Formula & Space group & System & Functional & Result & lab value \\
\hline
Ti2Pt2AlSb & I-42d & - & r2SCAN & shear modulus 66 GPa; Young's modulus 172 GPa & - \\
rhombohedral Pt4Y3 & No. 148 & (41-50) face & r2SCAN & work function 3.45 eV & - \\
tetragonal Zn2PtIr & No. 123 & - & r2SCAN & density 15.60 g/cm³; cohesive energy 4.34 eV/atom; states at Fermi level 0.236 per eV per atom & - \\
rhombohedral WLa6O12 & No. 148 & - & HSE06 & energy of formation -3.33 eV per atom & WLa6O12 (phase not stated): formation enthalpy = -6412 kJ/mol \\
GdAg7Mn7InF48 & P1 & - & r2SCAN+U & density 4.60 g/cm³; energy above competing phases 15 meV/atom & - \\
wurtzite BAs & No. 186 & - & HSE06 & energy of formation -0.10 eV per atom & - \\
orthorhombic BiSeCl & No. 62 & - & r2SCAN & volume 29.5 Å³ per atom & - \\
rhombohedral MoSc6O12 & No. 148 & - & r2SCAN & shear modulus 80 GPa; Young's modulus 209 GPa & - \\